According to r2SCAN, the (211) Er2RuIr surface (P4/mmm, no. 123) has a surface energy σ of 2.0 J/m2.
According to r2SCAN, the (20-21) Ta4Ni4B3 surface (P-6m2, no. 187) (treated as non-magnetic) has a surface energy σ of 2.3 J/m2.
At the r2SCAN level, the (311) Zr6In2N surface (Fm-3m, no. 225) shows a surface energy σ of 1.8 J/m2.
According to PBEsol, the (201) ErIr2Pt surface (P4/mmm, no. 123) has a surface energy σ of 2.1 J/m2.
At the r2SCAN level, the (211) Er4Ir7Ga6 surface (Im-3m, no. 229) shows a surface energy σ of 1.7 J/m2.
According to r2SCAN, the (001) surface of NbW9 (P2/m) has a surface energy σ of 3.4 J/m2.
At the r2SCAN level, the (100) surface of MnFe4CoRh2 (P4/nmm) shows a surface energy σ of 2.3 J/m2.
At the r2SCAN level, the (100) Co3Ni surface (Pmma, no. 51) shows a surface energy σ of 2.3 J/m2.
According to r2SCAN, the (20-21) ZrTa2GaC2 surface (P63/mmc, no. 194) has a surface energy σ of 2.2 J/m2.
According to PBEsol, the (10-10) Y3NiRh2Al3 surface (P-62m, no. 189) (treated as non-magnetic) has a surface energy σ of 1.6 J/m2.
At the r2SCAN level, the (211) TiNi6Si surface (Fm-3m, no. 225) (treated as non-magnetic) shows a surface energy σ of 2.5 J/m2.
According to LDA, the (130) TmNi2RuBe2 surface (Cmmm, no. 65) (treated as non-magnetic) has a surface energy σ of 2.6 J/m2.
According to r2SCAN, the (10-11) Hf6NiAlSb surface (P-62c, no. 190) (treated as non-magnetic) has a surface energy σ of 2.0 J/m2.
According to r2SCAN, the (120) MgIn2SnN4 surface (Pmn21, no. 31) has a surface energy σ of 1.6 J/m2.
At the r2SCAN level, the (131) Cr5B6 surface (Cmmm, no. 65) shows a surface energy σ of 2.5 J/m2.
According to r2SCAN, the (110) Ti3P surface (I-4, no. 82) has a surface energy σ of 2.1 J/m2.
At the r2SCAN level, the (10-12) surface of Zn2Mn3Cr4SbS8 (P31m) shows a surface energy σ of 0.6 J/m2.
According to r2SCAN, the (001) HgZnSnO4 surface (P4122, no. 91) has a surface energy σ of 0.8 J/m2.
According to r2SCAN, the (210) surface of Ni4RhBe4Si (P4/m) (no spin) has a surface energy σ of 2.4 J/m2.
According to PBEsol, the (111) Er2Ir6B surface (Fm-3m, no. 225) has a surface energy σ of 2.5 J/m2.
According to r2SCAN, the (211) T2-Ta5SiB2 surface (I4/mcm, no. 140) has a surface energy σ of 3.2 J/m2.
At the r2SCAN level, the (001) Na7CuTa4Sb4O24 surface (P-4, no. 81) (remark: may be polar) shows a surface energy σ of 1.2 J/m2.
At the r2SCAN level, the (110) Mn2Ga5 surface (P4/mbm, no. 127) shows a surface energy σ of 1.1 J/m2.
According to r2SCAN, the (10-17) surface of TaW2B6 (R-3m) has a surface energy σ of 1.9 J/m2.
At the r2SCAN level, the (22-1) surface of Sr2BeSi2O7 (C2/c) shows a surface energy σ of 1.1 J/m2.
According to r2SCAN, the (103) surface of BeGa2SnP4 (I-42m) has a surface energy σ of 1.1 J/m2.
According to r2SCAN+rVV10, the (331) surface of InS (Fm-3m) (remark: perhaps lowered by a distortion) has a surface energy σ of 0.2 J/m2.
According to r2SCAN, the (001) Sc3P surface (Pnma, no. 62) has a surface energy σ of 1.5 J/m2.
According to r2SCAN, the (110) surface of Zr3P (P42/n) has a surface energy σ of 1.8 J/m2.
At the r2SCAN level, the (10-10) YNiAl surface (P-62m, no. 189) (treated as non-magnetic) shows a surface energy σ of 1.5 J/m2.
According to r2SCAN, the (11-23) InSn2ON3 surface (R-3m, no. 166) has a surface energy σ of 1.7 J/m2.
At the r2SCAN level, the (110) surface of ThNi2RuBe2 (Cmmm) (no spin) shows a surface energy σ of 2.2 J/m2.